First-principles data

Calculations on Co-site W at the Σ11 symmetric tilt grain boundary with (113) boundary plane and [1-10] tilt axis in fluorite CoSi2 (1 solute atom per 0.94 nm²) with RPBE (remark: not checked against measurements) yield a segregation energy from its most stable form, off the lattice sites beside an empty Co site, in bulk CoSi2 (negative if bound) (most stable site) of -1.65 eV.
Calculations on W_Co at the Si-terminated CoSi2(111)/Ta-terminated WC-type TaN(0001) coincidence interface (substituting on the most open Co site, one solute atom per 0.86 nm², matched at 7:12 surface cells, rotated by 10.9°, TaN strained by -2.2% and -2.2%) with r²SCAN (remark: not checked against measurements; an idealized interface, with no sites tried inside the TaN) yield a segregation energy from its most stable form, off the lattice sites beside an empty Co site, in bulk CoSi2 (negative if bound) of -1.49 eV.
Calculations on Ta substituting for Co at the coincidence interface of Si-terminated CoSi2(111) with two sheets of graphene (one solute atom per 1.10 nm², matched at 3:7 surface cells, rotated by 10.9°, graphene strained by 0.1% and 0.1%) with RPBE+D4 (remark: not checked against measurements; an idealized interface, with no sites tried inside the graphene; a lower, rearranged form isn't counted) yield a segregation energy from its most stable form, off the lattice sites beside an empty Co site, in bulk CoSi2 (negative if bound) (most stable site) of -1.50 eV.